DFT results

a-SiO2 surface, F surface density 4.1 nm⁻², ligand transfer F* + GaCl3 → Cl* + GaFCl2, which hands Cl to a top Si atom (originally bonded to 3 O and 1 F), 1.45 nm² slab cell / transition-state theory on RPBE//r2SCAN+rVV10 (remark: r2SCAN+rVV10 missed its lab check on barriers; one patch of a glass that a learned potential made; the products lie above the transition state; the surface is metastable, as it has a lower form) / log10 of the rate of crossing the barrier in s⁻¹ (from the gas at 1 Torr, per free site, 150 °C) -16.4 / log10 of the rate of crossing the barrier in s⁻¹ (from the gas at 1 Torr, per free site, 250 °C) -13.1 / log10 of the rate of crossing the barrier in s⁻¹ (from the gas at 1 Torr, per free site, 350 °C) -10.9